DFT results

At the r2SCAN level, the TaMnP (001) surface in Pnma (outermost layer Mn, subsurface P) shows a Mn surface-atom displacement along the outward normal, referenced to the slab center of 0.12 Å.

At the r2SCAN level, the Ca<sub>3</sub>Ga<sub>3</sub>Al<sub>2</sub> (010) surface in Cmcm (outermost layer 2 Ca, subsurface 2 Ga) shows a Ca surface-atom displacement along the outward normal, referenced to the slab center of 0.03 Å.

At the r2SCAN+rVV10 level, the Sc<sub>5</sub>Te<sub>4</sub> (110) surface in I4/m (outermost layer Te, subsurface Sc) shows a Te surface-atom displacement along the outward normal, referenced to the slab center of -0.04 Å.

According to r2SCAN+rVV10, the EuUI<sub>6</sub> (010) surface in C2/c (outermost layer 2 I, subsurface EuUI<sub>4</sub>) has an I surface-atom displacement along the outward normal, referenced to the slab center of -0.03 Å.

At the r2SCAN level, the La<sub>2</sub>ZnO<sub>4</sub> (001) surface in C2/m (outermost layer O, subsurface La) shows an O surface-atom displacement along the outward normal, referenced to the slab center of -0.10 Å.

According to r2SCAN, the orthorhombic UPd₂Ga(100) surface in Pnma, orthorhombic (outermost layer U, subsurface Ga) has a U surface-atom displacement along the outward normal, referenced to the slab center of -0.24 Å.

At the r2SCAN level, the (100) surface of NaMgAs in P4/nmm (ending in half a plane of NaMgAs over NaMgAs) shows a Na surface-atom displacement along the outward normal, referenced to the slab center of -0.21 Å, a Mg surface-atom displacement along the outward normal, referenced to the slab center of -0.12 Å and an As surface-atom displacement along the outward normal, referenced to the slab center of -0.11 Å.

At the r2SCAN level, the (110) surface of NdFe4Al8 in I4/mmm (ending in half a plane of NdFe2 over 2 Al) shows a Fe surface-atom displacement along the outward normal, referenced to the slab center of -0.15 Å and a Nd surface-atom displacement along the outward normal, referenced to the slab center of 0.02 Å.

At the r2SCAN level, the ZrRhP (210) surface in Pnma (outermost layer P, subsurface Zr) shows a P surface-atom displacement along the outward normal, referenced to the slab center of -0.01 Å.

According to r2SCAN+rVV10, the wurtz-stannite AgCd<sub>2</sub>GaSe<sub>4</sub> (110) surface in Pmn2<sub>1</sub> (outermost layer Ag, subsurface Se) has an Ag surface-atom displacement along the outward normal, referenced to the slab center of -0.67 Å.

According to r2SCAN, the (103) surface of Er2Mg2Ru in I4/mmm (ending in Mg over Er) has a Mg surface-atom displacement along the outward normal, referenced to the slab center of -0.05 Å.

According to r2SCAN, the (211) surface of Nb3Ga2 in P4/mbm (ending in half a plane of Nb over Nb and 2 Ga) has a Nb surface-atom displacement along the outward normal, referenced to the slab center of -0.48 Å.

At the r2SCAN level, the trimanganese silicide (100) surface in Pmmn (outermost layer Mn<sub>3</sub>Si, subsurface Mn<sub>3</sub>Si) shows a Si surface-atom displacement along the outward normal, referenced to the slab center of 0.03 Å.

According to r2SCAN+rVV10, the Bi<sub>2</sub>OS<sub>2</sub> (100) surface in P4/nmm (outermost layer Bi<sub>2</sub>OS<sub>2</sub>, subsurface Bi<sub>2</sub>OS<sub>2</sub>) has an O surface-atom displacement along the outward normal, referenced to the slab center of -0.19 Å and a S surface-atom displacement along the outward normal, referenced to the slab center of -0.01 Å.

At the r2SCAN level, the (100) surface of Ba3B6O11F2 in P21 (ending in O over 2 Ba) shows an O surface-atom displacement along the outward normal, referenced to the slab center of 0.07 Å.

At the r2SCAN level, the Ag<sub>3</sub>PdF<sub>8</sub> (0001) surface in R-3m (outermost layer 3 F, subsurface F) shows a F surface-atom displacement along the outward normal, referenced to the slab center of -0.08 Å.

At the r2SCAN+rVV10 level, the Ge<sub>2</sub>TeSe (010) surface in Pmc2<sub>1</sub> (outermost layer GeTe, subsurface GeSe) shows a Ge surface-atom displacement along the outward normal, referenced to the slab center of -0.40 Å and a Te surface-atom displacement along the outward normal, referenced to the slab center of 0.00 Å.

According to r2SCAN, the Li<sub>4</sub>Ca<sub>2</sub>MgSi<sub>2</sub>N<sub>6</sub> (11-1) surface in C2/m (outermost layer Li, subsurface LiCaN) has a Li surface-atom displacement along the outward normal, referenced to the slab center of -0.21 Å.

According to r2SCAN, the MnCo<sub>3</sub>Ga<sub>2</sub> (110) surface in Cmmm (outermost layer a half layer of Mn, subsurface Co) has a Mn surface-atom displacement along the outward normal, referenced to the slab center of 0.04 Å.

According to r2SCAN, the LiSrN (100) surface in P4<sub>2</sub>/mmc (outermost layer a half layer of Sr<sub>2</sub>N, subsurface Li<sub>2</sub>N) has a Sr surface-atom displacement along the outward normal, referenced to the slab center of -0.10 Å and a N surface-atom displacement along the outward normal, referenced to the slab center of -0.27 Å.

At the r2SCAN level, the BaCa<sub>2</sub>MgSi<sub>2</sub>O<sub>8</sub> (0001) surface in P-3 (outermost layer a half layer of BaO<sub>2</sub>, subsurface Si) shows a Ba surface-atom displacement along the outward normal, referenced to the slab center of 0.05 Å and an O surface-atom displacement along the outward normal, referenced to the slab center of -0.07 Å.

According to r2SCAN, the BaCo<sub>2</sub>Ge<sub>2</sub> (001) surface in I4/mmm (outermost layer a half layer of Ba, subsurface Ge) has a Ba surface-atom displacement along the outward normal, referenced to the slab center of -0.31 Å.

At the r2SCAN level, the NdBi<sub>2</sub>O<sub>4</sub>Cl (114) surface in P4/mmm (outermost layer BiO<sub>2</sub>, subsurface NdCl) shows a Bi surface-atom displacement along the outward normal, referenced to the slab center of 0.01 Å and an O surface-atom displacement along the outward normal, referenced to the slab center of -0.10 Å.

According to r2SCAN, the Ba<sub>3</sub>Au<sub>4</sub>In<sub>4</sub> (001) surface in Immm (outermost layer Au, subsurface 2 In) has an Au surface-atom displacement along the outward normal, referenced to the slab center of -0.54 Å.